At the r2SCAN molecular dynamics level, the recoil ejection of Cl from the surface of slab of Si(100)-(2×1) with each dimer atom capped by one H and HCl subsequently added at an areal density of 3.4 nm⁻² (outermost Cl coordinated to 1 Si of the surface, one run after a 4.685 eV kick straight out along the normal, lateral cell area 1.18 nm², 0 K) shows a gain in potential energy (at 10.31 fs) of 0.57 eV, a gain in potential energy (at 22.53 fs) of 1.46 eV, a gain in potential energy (at 37.93 fs) of 2.21 eV, a gain in potential energy (at 59.93 fs) of 2.79 eV and a gain in potential energy (at 136.93 fs) of 3.60 eV.